Formula  Space group  Functional  Result
YAu$_{2}$Si$_{2}$  I4/mmm, #139  PBEsol+SOC  root-mean-square Fermi velocity 0.77 ×10⁶ m/s; logarithmic average phonon frequency ω$_{log}$ 13 meV; Allen–Dynes root-mean-square phonon frequency ω$_{2}$ 20 meV; electron-phonon coupling constant λ times mean square phonon energy 150 meV²; median phonon energy weighted by α²F(ω)/ω 12 meV; maximum phonon energy 60 meV
Hf$_{2}$ZrN$_{2}$  R$\bar{3}$m, #166  r2SCAN meta-GGA  root-mean-square Fermi velocity 0.50 ×10⁶ m/s; logarithmic average phonon frequency ω$_{log}$ 26 meV; Allen–Dynes root-mean-square phonon frequency ω$_{2}$ 38 meV; electron-phonon coupling constant λ times mean square phonon energy 490 meV²; median phonon energy weighted by α²F(ω)/ω 22 meV; maximum phonon energy 65 meV
MgAlSi  Pnma, #62  r2SCAN meta-GGA  root-mean-square Fermi velocity 0.93 ×10⁶ m/s; logarithmic average phonon frequency ω$_{log}$ 22 meV; Allen–Dynes root-mean-square phonon frequency ω$_{2}$ 27 meV; electron-phonon coupling constant λ times mean square phonon energy 280 meV²; median phonon energy weighted by α²F(ω)/ω 24 meV; maximum phonon energy 45 meV
La$_{2}$IrAu$_{3}$Ge$_{4}$  P4mm, #99  PBEsol+SOC  root-mean-square Fermi velocity 0.62 ×10⁶ m/s; logarithmic average phonon frequency ω$_{log}$ 9.8 meV; Allen–Dynes root-mean-square phonon frequency ω$_{2}$ 13 meV; electron-phonon coupling constant λ times mean square phonon energy 79 meV²; median phonon energy weighted by α²F(ω)/ω 8.9 meV; maximum phonon energy 31 meV
ordered Zr$_{3}$In$_{0.25}$Al$_{0.75}$  P4/mmm, #123  r2SCAN meta-GGA  root-mean-square Fermi velocity 0.38 ×10⁶ m/s; logarithmic average phonon frequency ω$_{log}$ 16 meV; Allen–Dynes root-mean-square phonon frequency ω$_{2}$ 18 meV; electron-phonon coupling constant λ times mean square phonon energy 140 meV²; median phonon energy weighted by α²F(ω)/ω 16 meV; maximum phonon energy 32 meV
ErPdAl  P-62m  r2SCAN meta-GGA  root-mean-square Fermi velocity 0.50 ×10⁶ m/s; logarithmic average phonon frequency ω$_{log}$ 11 meV; Allen–Dynes root-mean-square phonon frequency ω$_{2}$ 16 meV; electron-phonon coupling constant λ times mean square phonon energy 120 meV²; median phonon energy weighted by α²F(ω)/ω 11 meV; maximum phonon energy 35 meV
La$_{2}$Au$_{6}$Si$_{3}$  P$\bar{6}$2m, #189  PBEsol+SOC  root-mean-square Fermi velocity 0.41 ×10⁶ m/s; logarithmic average phonon frequency ω$_{log}$ 9.3 meV; Allen–Dynes root-mean-square phonon frequency ω$_{2}$ 17 meV; electron-phonon coupling constant λ times mean square phonon energy 150 meV²; median phonon energy weighted by α²F(ω)/ω 8.6 meV; maximum phonon energy 44 meV
LaPd$_{6}$Si$_{4}$  P$\bar{6}$m2, #187  r2SCAN meta-GGA  root-mean-square Fermi velocity 0.47 ×10⁶ m/s; logarithmic average phonon frequency ω$_{log}$ 16 meV; Allen–Dynes root-mean-square phonon frequency ω$_{2}$ 22 meV; electron-phonon coupling constant λ times mean square phonon energy 170 meV²; median phonon energy weighted by α²F(ω)/ω 15 meV; maximum phonon energy 42 meV
AlB2-type ScB$_{2}$  P6/mmm, #191  r2SCAN meta-GGA  root-mean-square Fermi velocity 0.65 ×10⁶ m/s; logarithmic average phonon frequency ω$_{log}$ 54 meV; Allen–Dynes root-mean-square phonon frequency ω$_{2}$ 61 meV; electron-phonon coupling constant λ times mean square phonon energy 1200 meV²; median phonon energy weighted by α²F(ω)/ω 60 meV; maximum phonon energy 99 meV
CaAu5  F-43m  r2SCAN meta-GGA  root-mean-square Fermi velocity 0.79 ×10⁶ m/s; spin-summed density of states at the Fermi energy 0.25 per eV per atom; electron–phonon mass-enhancement parameter λ 0.53; λ$_{tr}$ 0.53; phonon energy at 50% of the integrated transport EPC strength λ$_{tr}$ 4.1 meV; median phonon energy weighted by contribution to the resistivity at 77 K 4.1 meV
MoSi2-type Zr$_{2}$Pd  I4/mmm, #139  r2SCAN meta-GGA  root-mean-square Fermi velocity 0.52 ×10⁶ m/s; logarithmic average phonon frequency ω$_{log}$ 12 meV; Allen–Dynes root-mean-square phonon frequency ω$_{2}$ 14 meV; electron-phonon coupling constant λ times mean square phonon energy 86 meV²; median phonon energy weighted by α²F(ω)/ω 10 meV; maximum phonon energy 28 meV
ZrTa$_{2}$Al$_{4}$  I4/mmm, #139  PBEsol+SOC  root-mean-square Fermi velocity 0.32 ×10⁶ m/s; spin-summed density of states at the Fermi energy 0.20 per eV per atom; electron–phonon mass-enhancement parameter λ 0.14; λ$_{tr}$ 0.14; phonon energy at 50% of the integrated transport EPC strength λ$_{tr}$ 15 meV; median phonon energy weighted by contribution to the resistivity at 77 K 14 meV